SrMg5Al2 [Immm], (121) surface by DFT (r2SCAN) -> specific surface energy 0.75 J/m²
Hf2S [No. 194], (10-10) slab by r²SCAN+rVV10 -> specific surface energy 2.08 J/m²
Li3Ag3Sn [R3m], (0001) surface by r²SCAN+rVV10 -> specific surface energy 0.76 J/m²
Fe5Co [No. 65], (150) slab by DFT (r2SCAN) -> specific surface energy 2.66 J/m²
Sc2BiP [No. 194] by DFT (r2SCAN) -> cell volume per atom 22.6 Å³ per atom
PrAu2Si2 [I4/mmm] by DFT (r2SCAN) -> formation energy from the elements -0.66 eV/atom
Ba11In6O3 [I4/mcm] by DFT (r2SCAN) -> theoretical density 5.56 g/cm3, formation energy with respect to competing phases -7 meV atom⁻¹, cohesive energy per atom 3.48 eV/atom, N(EF) 0.66 per eV per atom
Nb4GaC2 [No. 63], (130) slab by DFT (PBEsol) -> specific surface energy 2.26 J/m²
Ag7Al3 [No. 12], slab: large by RPBE -> ΔE_O (RPBE) -0.819 eV
AuGeSiP3 [No. 8], (001) slab by RPBE -> ΔE_O (RPBE) -0.28 eV, adsorption energy of CO calculated with the RPBE functional -0.15 eV, RPBE adsorption energy difference ΔE_O − ΔE_CO -0.13 eV
Sr15MgNb8O24N8 [No. 8] by G0W0 with spin-orbit coupling -> calculated VBM–CBM gap 1.76 eV
BaLa3MgAlO8 [No. 38] by DFT (r2SCAN) -> cell volume per atom 13.6 Å³ per atom
HoPdAl [P-62m] by DFT (r2SCAN) -> cell volume per atom 19.5 Å³ per atom
CsLuHgTe3 [No. 63] by hybrid DFT (HSE06) -> calculated smallest direct band-gap energy Eg,dir 1.67 eV
Bi2Sn2Te5 [No. 164] by r²SCAN+rVV10 -> theoretical density 7.08 g/cm3, formation energy with respect to competing phases 0 meV atom⁻¹, cohesive energy per atom 2.98 eV/atom
Bi2AsTe [No. 166], (10-14) slab by r²SCAN+rVV10 -> specific surface energy 0.40 J/m²
LaZrTa3O11 [No. 182] by r²SCAN+rVV10 -> cell volume per atom 13.4 Å³ per atom
AgMg2AlSe4 [No. 31] by hybrid DFT (HSE06) -> cell volume per atom 25.7 Å³ per atom
Tl2Ag2GeTe4 [No. 42] by DFT (r2SCAN) -> electronic part of the relative permittivity at the r²SCAN level 13.60
hexagonal YGaO3 [No. 185] by DFT (r2SCAN) -> cell volume per atom 12.3 Å³ per atom
Zr6C5O [No. 12], (10-1) slab by DFT (r2SCAN) -> specific surface energy 1.65 J/m²
K2MnF6 [Fm-3m] by r²SCAN+U -> formation energy from the elements -2.93 eV/atom
CuGa2AsTe2 [No. 119], (100) slab, against: water by HSE06, as a correction to r²SCAN+rVV10 -> E_vac − E_VBM (HSE06) 4.85 eV, E_vac − EC (HSE06) 3.75 eV
YThN2 [No. 123], (110) slab by BEEF-vdW, on RPBE's structures -> BEEF-vdW oxygen adsorption energy E_ads -1.55 eV
Ba3La8AuF32 [No. 1] by PBE0 (remark: the magnetic order is undecided) -> magnetic moment 0.02 Bohr magnetons per atom
KCuHfS3 [No. 63] by hybrid DFT (HSE06) -> formation energy E_f of the most favorable swap defect between two different elements 2.11 eV
Ca7SnSb2O2 [No. 107], (001) slab by DFT (r2SCAN) -> specific surface energy 0.59 J/m²
Th2Al2C3 [Pnnm], (031) surface by the study of adsorption in HSE06+D4 (starting from r²SCAN's structures) (remark: at this coverage) -> adsorption energy ΔE_H calculated with HSE06+D4 -0.48 eV
Mg4TiN4 [P-1] by TASK -> calculated smallest vertical gap minus fundamental gap at the TASK level 0.18 eV
Ca3TeO6 [No. 148] by DFT (PBEsol) -> theoretical density 4.32 g/cm3
BaHf(BO3)2 [R-3c] by DD-RSH-CAM with spin-orbit coupling -> calculated VBM–CBM gap 8.68 eV
CdAlSbTe [No. 160] by r²SCAN+rVV10 (remark: no self-trapped carrier was found) -> STH binding energy 0.00 eV